Calculated properties

formula  case  functional  remark  result
gas-phase reaction AlMe2Cl + HF → AlMe2F + HCl  -  r2SCAN-D4//PBE0-D3(BJ)  not checked against measurements; the saddle lies below the separated products; the reactants first form a complex; the barrier from the reactants' complex may be much higher  one-step barrier height in enthalpy at 298 K with respect to the free reactants -53.9 kJ/mol
gas-phase reaction Si(CH3)3(N(CH3)2) + Si(OOH)(OSiH3)3 → Si(CH3)3(OOSi(OSiH3)3) + HN(CH3)2  second reactant: a molecular model of a hydroperoxide; surface modeled: silica  PW6B95-D3(BJ)//ωB97X-D3(BJ)  not checked against measurements; part of the path wasn't followed, so the barrier may be higher  ΔH‡(298 K) relative to separated reactants on the singlet surface -9.4 kJ/mol
the gas-phase oxidative addition MoCp2 + SiH4 → MoH(SiH3)Cp2  -  PBE0-D3(BJ)//ωB97X-D3(BJ)  the same calculation in ωB97M-V missed its lab check on activation energies; spin-contaminated  ΔH‡(298 K) relative to separated reactants on the singlet surface 27.7 kJ/mol
the gas-phase reaction CH3C(CH2)OH → CH3CCH + H2O  -  RPBE//PBE0-D3(BJ)  the same calculation in ωB97M-V missed its lab check on main-group barriers  enthalpy of activation at 298 K for a single step 304.7 kJ/mol
the gas-phase reaction Hf(N(CH3)2)3Cp + SiH3OH → Hf(N(CH3)2)3(OSiH3) + CpH  second reactant: a molecular model of a lone silanol, in its smallest model; surface modeled: silica  PBE0-D3(BJ)//ωB97X-D3(BJ)  not checked against measurements  ΔH‡(298 K) relative to separated reactants on the singlet surface 36.9 kJ/mol
gas-phase reaction NH3 + SiH(NH2)3 → H2 + Si(NH2)4  second reactant: a molecular model of a hydride on nitride; surface modeled: silicon nitride  ωB97M-V//ωB97X-D3(BJ)  not checked against measurements  ΔH‡(298 K) relative to separated reactants on the singlet surface 131.4 kJ/mol
gas-phase reaction CrCp2 + H2O → CrCp(OH) + CpH  -  PBE0-D3(BJ)  not checked against measurements; a ground state's spin is unsure; the products need a change of spin; the barrier from the reactants' complex may be much higher  one-step barrier height in enthalpy at 298 K with respect to the free reactants 123.7 kJ/mol; Eyring activation entropy of one step at 298 K and 1 bar, with separated reactants as reference -152 J/(mol K)
gas-phase reaction Ga(NEtMe) → GaH + MeN=CHMe  -  r2SCAN-D4//PBE0-D3(BJ)  not checked against measurements; the saddle lies below the separated products  ΔH‡ (298 K), one step 120.9 kJ/mol
addition WO2Cl2(g) + H2O(g) → WO(OH)2Cl2(g)  -  PBE0-D3(BJ)//ωB97X-D3(BJ)  not checked against measurements  ΔH‡(298 K) relative to separated reactants on the singlet surface 40.4 kJ/mol
gas-phase reaction InMe2(dmp) + H2O → InMe2(OH) + NMe2Pr  dmp: 3-dimethylaminopropyl  CCSD(T)//PBE0-D3(BJ)  not checked against measurements; the barrier from the reactants' complex may be much higher  one-step barrier height in enthalpy at 298 K with respect to the free reactants 79.5 kJ/mol
gas-phase reaction Sn(OiPr)4 → Sn(OH)(OiPr)3 + propene  -  r2SCAN-D4//PBE0-D3(BJ)  not checked against measurements  ΔH‡ (298 K), one step 223.5 kJ/mol
the gas-phase reaction MoCl5 + SiH4 → MoHCl4 + SiH3Cl  -  PBE0-D3(BJ)  not checked against measurements  one-step barrier height in enthalpy at 298 K with respect to the free reactants 46.5 kJ/mol; Eyring activation entropy of one step at 298 K and 1 bar, with separated reactants as reference -139 J/(mol K)
gas-phase reaction Si(CH3)3(NHSi(CH3)3) + SiH(OSiH3)3 → Si(CH3)3(Si(OSiH3)3) + Si(CH3)3(NH2)  second reactant: a molecular model of a hydride; surface modeled: silica  PBE0-D3(BJ)//ωB97X-D3(BJ)  not checked against measurements  ΔH‡(298 K) relative to separated reactants on the singlet surface 200.8 kJ/mol
gas-phase reaction cyclo[C(CH(CH3)2)CH2CH2C(CH3)CHCH] → cyclo[C(C(CH3)2)CH2CHC(CH3)CHCH] + H2  -  ωB97M-V//PBE0-D3(BJ)  this method missed its lab check on main-group barriers  enthalpy of activation at 298 K for a single step 453.6 kJ/mol
gas-phase reaction CH3C(NH)NH2 → CH3CN + NH3  -  PBE0-D3(BJ)  the same calculation in ωB97M-V missed its lab check on main-group barriers  enthalpy of activation at 298 K for a single step 262.7 kJ/mol; activation entropy of an individual reaction step at 298 K and 1 bar -7 J/(mol K)
gas-phase reaction MgEt2 → MgHEt + C2H4  -  ωB97M(2)//PBE0-D3(BJ)  not checked against measurements  ΔH‡ (298 K), one step 142.4 kJ/mol
the gas-phase reaction Ga(OEt)3 + H2S → Ga(OEt)2(SH) + EtOH  -  ωB97M(2)//PBE0-D3(BJ)  not checked against measurements; the reactants first form a complex; the barrier from the reactants' complex may be much higher  one-step barrier height in enthalpy at 298 K with respect to the free reactants -17.7 kJ/mol
gas-phase abstraction Co(tmeda)Cl2 + H → Co(CH3N(CH3)CH2CHN(CH3)CH3)Cl2 + H2  tmeda: tetramethylethylenediamine  ωB97M-V//ωB97X-D3(BJ)  this method missed its lab check on activation energies; spin-contaminated; part of the path wasn't followed, so the barrier may be higher  Δ‡H at 298 K (triplet PES, referenced to separated reactants) 43.5 kJ/mol
gas-phase reaction P(OiPr)3 + NH3 → P(NH2)(OiPr)2 + iPrOH  -  CCSD(T)//PBE0-D3(BJ)  not checked against measurements; the barrier from the reactants' complex may be much higher  one-step barrier height in enthalpy at 298 K with respect to the free reactants 215.2 kJ/mol
gas-phase reaction SiH(NMe2)3 + H2O → Si(NMe2)3(OH) + H2  -  r2SCAN-D4//PBE0-D3(BJ)  not checked against measurements; the barrier from the reactants' complex may be much higher  one-step barrier height in enthalpy at 298 K with respect to the free reactants 127.7 kJ/mol
the gas-phase reaction SnCl3(O2CH) → SnHCl3 + CO2  -  CCSD(T)//PBE0-D3(BJ)  not checked against measurements  ΔH‡ (298 K), one step 179.3 kJ/mol
gas-phase oxidative-addition pathway from MoCl4 + CH3OH to MoH(CH3O)Cl4  -  r2SCAN-D4//ωB97X-D3(BJ)  the same calculation in ωB97M-V missed its lab check on activation energies  ΔH‡(298 K) relative to separated reactants on the singlet surface 154.6 kJ/mol
reaction of CrO2Cl2 with SiH4 to form CrO2(SiH3)Cl and HCl in the gas phase  -  ωB97M-V//ωB97X-D3(BJ)  not checked against measurements; a lower saddle may exist  ΔH‡(298 K) relative to separated reactants on the singlet surface 153.9 kJ/mol
protolytic ligand substitution of WCl5(g) with CH3CH(CH3)OH(g) that produces W(CH3CH(CH3)O)Cl4(g) and releases HCl(g)  -  ωB97M-V//ωB97X-D3(BJ)  this method missed its lab check on activation energies; strong spin-orbit coupling is left out  ΔH‡(298 K) relative to separated reactants on the doublet surface -22.4 kJ/mol
reaction of WOF4 with SiH4 to form WO(SiH3)F3 and HF in the gas phase  -  PW6B95-D3(BJ)//ωB97X-D3(BJ) (ωB97X-V for some structures)  not checked against measurements  ΔH‡(298 K) relative to separated reactants on the singlet surface 186.8 kJ/mol
gas-phase reaction Sc(OtBu)3 + NH3 → Sc(NH2)(OtBu)2 + tBuOH  -  ωB97M(2)//PBE0-D3(BJ)  not checked against measurements; the saddle lies below the separated products; the reactants first form a complex; the barrier from the reactants' complex may be much higher  one-step barrier height in enthalpy at 298 K with respect to the free reactants -29.9 kJ/mol
the gas-phase reaction cyclo[CH(SiH3)CHCHCHCH] → CpH + SiH2  -  RPBE//PBE0-D3(BJ)  the same calculation in ωB97M-V missed its lab check on main-group barriers  enthalpy of activation at 298 K for a single step 241.9 kJ/mol
gas-phase reaction MoCpMe(CO)3 + NH3 → MoMe(NH2)(CO)3 + CpH  -  ωB97M(2)//PBE0-D3(BJ)  not checked against measurements; the saddle lies below the separated products; the barrier from the reactants' complex may be much higher  one-step barrier height in enthalpy at 298 K with respect to the free reactants 233.9 kJ/mol
gas-phase oxidative-addition pathway from W(CO)5 + H2O to WH(OH)(CO)5  -  PBE0-D3(BJ)//ωB97X-D3(BJ)  the same calculation in ωB97M-V missed its lab check on activation energies  ΔH‡(298 K) relative to separated reactants on the singlet surface 85.5 kJ/mol
gas-phase reaction CH3C(O)OH + SiH(NH2)3 → H2 + Si(NH2)3(OC(O)(CH3))  second reactant: a molecular model of a hydride on nitride; surface modeled: silicon nitride  ωB97M-V//ωB97X-D3(BJ)  not checked against measurements  ΔH‡(298 K) relative to separated reactants on the singlet surface 68.6 kJ/mol
gas-phase reaction ZnH(NEtMe) → ZnH2 + MeN=CHMe  -  ωB97M-V//PBE0-D3(BJ)  not checked against measurements  ΔH‡ (298 K), one step 163.9 kJ/mol; one-step Gibbs energy of the transition state relative to the reactants at 298 K and 1 bar 164 kJ/mol; one-step Gibbs energy of the transition state relative to the reactants at 500 K and 1 bar 163 kJ/mol; one-step Gibbs energy of the transition state relative to the reactants at 700 K and 1 bar 162 kJ/mol
gas-phase oxidative-addition pathway from Co(CO)2(NO) + CH4 to CoH(CH3)(CO)2(NO)  -  r2SCAN-D4//ωB97X-D3(BJ)  the same calculation in ωB97M-V missed its lab check on activation energies; spin-contaminated  ΔH‡(298 K) relative to separated reactants on the singlet surface 81.3 kJ/mol